{"compound": "bare Au(111) surface", "system": "ordered monolayer of the phosphonic acid C11H25O4P (R-PO(OH)2 → RPO3H* + ½ H2, R = 11-hydroxyundecyl)", "method": "r²SCAN+rVV10 on rev-vdW-DF2 geometries", "remark": "not checked against measurements; without the herringbone reconstruction; a small difference, which magnifies errors", "incremental reaction energy per added molecule (3.43 → 3.92 nm⁻², negative if exothermic) [eV]": -1.6, "incremental reaction energy per added molecule (3.92 → 4.58 nm⁻², negative if exothermic) [eV]": -2.2}
{"compound": "bare Cu(100) surface", "system": "ordered monolayer of the phosphonic acid C2H7O3P (R-PO(OH)2 → RPO3H* + ½ H2, R = ethyl)", "method": "rev-vdW-DF2", "remark": "not checked against measurements; a small difference, which magnifies errors; at one density or more, a proton has passed between the heads, so the equation gives their average form", "incremental reaction energy per added molecule (4.51 → 5.26 nm⁻², negative if exothermic) [eV]": -1.6}
{"compound": "pristine (110) face of RuO2", "system": "ordered monolayer of the amine C8H19N (R-NH2 → RNH2*, R = octyl)", "method": "rev-vdW-DF2", "remark": "not checked against measurements; r2SCAN+rVV10's magnetism here may be an artefact; a small difference, which magnifies errors; at one density or more, without spin, though the layer may be magnetic", "incremental reaction energy per added molecule (2.55 → 3.40 nm⁻², negative if exothermic) [eV]": -1.7, "incremental reaction energy per added molecule (3.40 → 5.10 nm⁻², negative if exothermic) [eV]": -0.9}
{"compound": "bare Pd(111)", "system": "ordered monolayer of the amine C12H27N (R-NH2 → RNH2*, R = dodecyl)", "method": "BEEF-vdW on rev-vdW-DF2 geometries", "remark": "not checked against measurements; r2SCAN+rVV10's magnetism here may be an artefact; a small difference, which magnifies errors", "incremental reaction energy per added molecule (3.81 → 4.36 nm⁻², negative if exothermic) [eV]": -0.2, "incremental reaction energy per added molecule (4.36 → 5.09 nm⁻², negative if exothermic) [eV]": 0.2}
{"compound": "bare monoclinic WO3(001) substrate", "system": "ordered monolayer of the phosphonic acid C6H2F5O3P (R-PO(OH)2 → RPO3H* + H*, R = pentafluorophenyl, H* on a surface anion)", "method": "BEEF-vdW on rev-vdW-DF2 geometries", "remark": "not checked against measurements; a small difference, which magnifies errors; at one density or more, protons moved, so the layer isn't quite the equation's product", "incremental reaction energy per added molecule (1.84 → 3.69 nm⁻², negative if exothermic) [eV]": -1.4}
{"compound": "pristine (111) face of Cu2O", "system": "ordered monolayer of the alcohol C4H10O (R-OH → RO* + H*, R = butyl, H* on a surface anion)", "method": "BEEF-vdW on rev-vdW-DF2 geometries", "remark": "not checked against measurements; a non-stoichiometric surface may be more stable; a small difference, which magnifies errors; at one density or more, not every molecule is bonded to the surface; at one density or more, protons moved, so the layer isn't quite the equation's product; at one density or more, includes a rearrangement of the surface", "incremental reaction energy per added molecule (3.23 → 4.84 nm⁻², negative if exothermic) [eV]": -0.7}
{"compound": "uncovered β-Ga2O3 (010) surface", "system": "ordered monolayer of the alcohol C10H5F17O (R-OH → RO* + H*, R = 1H,1H,2H,2H-perfluorodecyl, H* on a surface anion)", "method": "r²SCAN+rVV10 on rev-vdW-DF2 geometries", "remark": "not checked against measurements; the uncoated surface has a lower, rebuilt form; a small difference, which magnifies errors; at one density or more, includes a rearrangement of the surface", "incremental reaction energy per added molecule (1.46 → 2.91 nm⁻², negative if exothermic) [eV]": -2.6}
{"compound": "pristine (110) face of NiAl", "system": "ordered monolayer of the amine C4H11N (R-NH2 → RNH2*, R = butyl)", "method": "optB88-vdW on rev-vdW-DF2 geometries", "remark": "not checked against measurements; a small difference, which magnifies errors", "incremental reaction energy per added molecule (3.46 → 4.33 nm⁻², negative if exothermic) [eV]": -0.8}
{"compound": "bare AlN(10-10)", "system": "ordered monolayer of the phosphonic acid C11H25O4P (R-PO(OH)2 → RPO3H* + H*, R = 11-hydroxyundecyl, H* on a surface anion)", "method": "optB88-vdW on rev-vdW-DF2 geometries", "remark": "not checked against measurements; a small difference, which magnifies errors; at one density or more, protons moved, so the layer isn't quite the equation's product; at one density or more, the molecules pull a cation off the surface, and may etch it", "incremental reaction energy per added molecule (3.24 → 4.32 nm⁻², negative if exothermic) [eV]": -4.7}
{"compound": "bare rutile SnO2(110)", "system": "ordered monolayer of the alcohol C8H18O (R-OH → RO* + H*, R = octyl, H* on a surface anion)", "method": "rev-vdW-DF2", "remark": "not checked against measurements; sensitive to the slab's thickness; a small difference, which magnifies errors", "incremental reaction energy per added molecule (2.33 → 3.11 nm⁻², negative if exothermic) [eV]": -1.9}
{"compound": "clean rutile GeO2 (110) surface", "system": "ordered monolayer of the amine C4H11N (R-NH2 → RNH2*, R = butyl)", "method": "r²SCAN+rVV10 on rev-vdW-DF2 geometries", "remark": "not checked against measurements; sensitive to the slab's thickness; a small difference, which magnifies errors; at one density or more, not every molecule is bonded to the surface", "incremental reaction energy per added molecule (3.74 → 4.20 nm⁻², negative if exothermic) [eV]": -0.3}
{"compound": "bare Ta(110)", "system": "ordered monolayer of the sulfonic acid C6H6O3S (R-SO3H → RSO3* + ½ H2, R = phenyl)", "method": "rev-vdW-DF2", "remark": "not checked against measurements; a small difference, which magnifies errors; at one density or more, a ring has leant over, and binds through its carbons", "incremental reaction energy per added molecule (3.72 → 4.35 nm⁻², negative if exothermic) [eV]": 1.4}
{"compound": "bare tetragonal SrTiO3(001), TiO2-ended", "system": "ordered monolayer of the carboxylic acid C5H10O2 (R-COOH → RCOO* + H*, R = butyl, H* on a surface anion)", "method": "rev-vdW-DF2", "remark": "not checked against measurements; a small difference, which magnifies errors", "incremental reaction energy per added molecule (3.30 → 4.95 nm⁻², negative if exothermic) [eV]": -0.9}
{"compound": "bare wurtzite ZnO(10-10)", "system": "ordered monolayer of the carboxylic acid C12H24O3 (R-COOH → RCOO* + H*, R = 11-hydroxyundecyl, H* on a surface anion)", "method": "BEEF-vdW on rev-vdW-DF2 geometries", "remark": "not checked against measurements; a small difference, which magnifies errors", "incremental reaction energy per added molecule (2.98 → 3.98 nm⁻², negative if exothermic) [eV]": -1.4, "incremental reaction energy per added molecule (3.98 → 4.47 nm⁻², negative if exothermic) [eV]": -3.4}
{"compound": "bare Mo(110) surface", "system": "ordered monolayer of the sulfonic acid C10H5F17O3S (R-SO3H → RSO3* + ½ H2, R = 1H,1H,2H,2H-perfluorodecyl)", "method": "optB88-vdW on rev-vdW-DF2 geometries", "remark": "not checked against measurements; a small difference, which magnifies errors", "incremental reaction energy per added molecule (2.38 → 2.86 nm⁻², negative if exothermic) [eV]": -4.0, "incremental reaction energy per added molecule (2.86 → 3.58 nm⁻², negative if exothermic) [eV]": -4.0}
{"compound": "bare WC(0001), ending in W", "system": "ordered monolayer of the thiol C6H6S (R-SH → RS* + ½ H2, R = phenyl)", "method": "BEEF-vdW on rev-vdW-DF2 geometries", "remark": "not checked against measurements; a small difference, which magnifies errors; at one density or more, a ring has leant over, and binds through its carbons", "incremental reaction energy per added molecule (3.42 → 3.90 nm⁻², negative if exothermic) [eV]": -4.5, "incremental reaction energy per added molecule (3.90 → 4.55 nm⁻², negative if exothermic) [eV]": -2.6}
{"compound": "bare Ir(111)", "system": "ordered monolayer of the phosphonic acid C6H2F5O3P (R-PO(OH)2 → RPO3H* + ½ H2, R = pentafluorophenyl)", "method": "rev-vdW-DF2", "remark": "not checked against measurements; a thicker slab probably binds a little more strongly; a small difference, which magnifies errors", "incremental reaction energy per added molecule (2.62 → 3.14 nm⁻², negative if exothermic) [eV]": -2.1, "incremental reaction energy per added molecule (3.14 → 3.93 nm⁻², negative if exothermic) [eV]": -2.0}